HSE run on VNbW₂Te₈ [Imm2] finished: maximum local spin moment = 1.850 μ_B
PBEsol+SOC run on RuTiK₂F₆ [Fm3̄m] (remark: doubtful) finished: maximum local spin moment = 2.449 μ_B, max. abs. orbital moment on a single atom = 0.275 μ_B
HSE run on Cu₂ZnMg₂O₅ [Imm2] finished: maximum local spin moment = 0.788 μ_B
TASK run on FeNaO₆Br [P312], on the lattice of NaFeO6I finished: maximum local spin moment = 3.373 μ_B
r²SCAN run on CoAuNa₂O₄ [Cm] finished: maximum local spin moment = 1.623 μ_B
r²SCAN run on MoCs₂OBr₅ [I4mm], -1.5% biaxial strain in the (001) plane finished: maximum local spin moment = 0.474 μ_B, ΔE vs. the undeformed cell = 0.833 meV/atom, mean biaxial stress (tension positive) = -0.267 GPa
HSE06+D3(BJ) run on copper metasilicate [Pmma], +0.5% biaxial strain in the (001) plane (remark: not the ground state) finished: maximum local spin moment = 0.778 μ_B, ΔE vs. the undeformed cell = 0.340 meV/atom, mean biaxial stress (tension positive) = 0.971 GPa
LDA run on Mn₂ZrO₆ [P3̄1m], at 5 GPa (remark: not the ground state) finished: maximum local spin moment = 2.333 μ_B
r²SCAN run on MnCaF₆ [R3̄], +0.5% biaxial strain in the (0001) plane (remark: doubtful: it relaxed to a cell whose proportions differ from the given one's by over 8%) finished: maximum local spin moment = 2.568 μ_B, ΔE vs. the undeformed cell = 0.039 meV/atom, mean biaxial stress (tension positive) = 0.083 GPa
PBEsol+SOC run on MoBr3 [R-3c] (remark: not the ground state; doubtful: a missing or small moment may come from starting with too little spin, or none) finished: maximum local spin moment = 0.298 μ_B, max. abs. orbital moment on a single atom = 0.008 μ_B
LDA+U run on Mn₂Sr₂OTe₂F₂ [I4/mmm] finished: maximum local spin moment = 4.480 μ_B
MS-PBEl run on barium monoferrite (Fe₂BaS₄) [I4/m] finished: maximum local spin moment = 3.286 μ_B